{"formula": "V2CdC", "sg": "P-3m1", "xc": "DFT (r2SCAN)", "ρ_calc [g/cm³]": 7.03, "ΔE vs. competing phases [meV/atom]": 43, "cohesive energy (E_coh) [eV atom⁻¹]": 4.89, "density of states at the Fermi energy [per eV per atom]": 0.48}
{"formula": "LiSr2Mg2AlN4", "sg": "P2_1/m, monoclinic", "xc": "DD-RSH-CAM with spin-orbit coupling", "calculated E_gap [eV]": 3.87}